Simulation summary

We ran transition-state theory on rev-vdW-DF2//r²SCAN+rVV10 (no better than guessing on published processes) on the initial uptake of tricarbonyl(trimethylenemethane)ruthenium after the inhibitor 3-hexyne (100 Pa; a layer with a one-molecule gap in each cell wherever it stays) on bare Ru(0001) as against amorphous TiO2 with 4.1 × 10¹⁴ OH/cm² (partial pressure of the precursor: 10 Pa) (remark: this method missed its lab check on sticking probabilities; first steps on ideal surfaces, not a film's selectivity; one patch of a glass that a learned potential made; this approach missed its lab check on selectivity; uptake on Ru(0001) is rough; uptake on TiO2 is rough) and found that its log10 of the ratio of the uptake rate on Ru(0001) to that on TiO2 at 150 °C is -5.8 and its log10 of the ratio of the uptake rate on Ru(0001) to that on TiO2 at 250 °C is -4.2.